C₂₂H₁₆O₂ in Pc, monoclinic by r²SCAN+rVV10 shifted to the HSE06 gap => energy at which direct absorption first reaches 1 per micrometre 3.11 eV, theoretical optical absorption onset relative to Eg 0.14 eV, energy at which direct absorption first reaches 10 per micrometre 3.36 eV, α_direct at λ = 589 nm 0.00 per μm, limiting efficiency of a 0.5-micrometre-thick solar cell based on the direct absorption spectrum 3.3 %
Li₂MgFeF₆ in P1, triclinic by r²SCAN+U shifted to the HSE06 gap => energy at which direct absorption first reaches 1 per micrometre 7.94 eV, theoretical optical absorption onset relative to Eg 3.58 eV, energy at which direct absorption first reaches 10 per micrometre 8.68 eV, α_direct at λ = 589 nm 0.00 per μm, limiting efficiency of a 0.5-micrometre-thick solar cell based on the direct absorption spectrum 0.0 %
NiTi3Sn2(PO4)6 in R3 by r²SCAN+U shifted to the HSE06 gap => energy at which direct absorption first reaches 1 per micrometre 3.93 eV, theoretical optical absorption onset relative to Eg 0.00 eV, energy at which direct absorption first reaches 10 per micrometre 4.15 eV, α_direct at λ = 589 nm 0.00 per μm, limiting efficiency of a 0.5-micrometre-thick solar cell based on the direct absorption spectrum 0.1 %
Pb(PF₆)F in P1̄, triclinic by r²SCAN shifted to the HSE06 gap with spin–orbit coupling => energy at which direct absorption first reaches 1 per micrometre 6.70 eV, theoretical optical absorption onset relative to Eg 0.09 eV, energy at which direct absorption first reaches 10 per micrometre 6.70 eV, α_direct at λ = 589 nm 0.00 per μm, limiting efficiency of a 0.5-micrometre-thick solar cell based on the direct absorption spectrum 0.0 %
TlPbInBr₆ in P3̄1c, trigonal by r²SCAN+rVV10 shifted to the HSE06 gap => energy at which direct absorption first reaches 1 per micrometre 3.44 eV, theoretical optical absorption onset relative to Eg 0.36 eV, energy at which direct absorption first reaches 10 per micrometre 3.57 eV, α_direct at λ = 589 nm 0.00 per μm, limiting efficiency of a 0.5-micrometre-thick solar cell based on the direct absorption spectrum 1.4 %
Pb₂YTaO₆ in C2/m, monoclinic by r²SCAN shifted to the HSE06 gap => energy at which direct absorption first reaches 1 per micrometre 3.32 eV, theoretical optical absorption onset relative to Eg 0.26 eV, energy at which direct absorption first reaches 10 per micrometre 4.43 eV, α_direct at λ = 589 nm 0.00 per μm, limiting efficiency of a 0.5-micrometre-thick solar cell based on the direct absorption spectrum 1.8 %
KPb₂F₅ in Cmcm, orthorhombic by r²SCAN shifted to the HSE06 gap => energy at which direct absorption first reaches 1 per micrometre 5.24 eV, theoretical optical absorption onset relative to Eg 0.27 eV, energy at which direct absorption first reaches 10 per micrometre 5.49 eV, α_direct at λ = 589 nm 0.00 per μm, limiting efficiency of a 0.5-micrometre-thick solar cell based on the direct absorption spectrum 0.0 %
C₂₈H₃₈Br₂Cu₂N₂P₂PtS₂ in P1̄, triclinic by r²SCAN+rVV10 shifted to the HSE06 gap => energy at which direct absorption first reaches 1 per micrometre 3.44 eV, theoretical optical absorption onset relative to Eg 0.12 eV, energy at which direct absorption first reaches 10 per micrometre 3.44 eV, α_direct at λ = 589 nm 0.00 per μm, limiting efficiency of a 0.5-micrometre-thick solar cell based on the direct absorption spectrum 1.4 %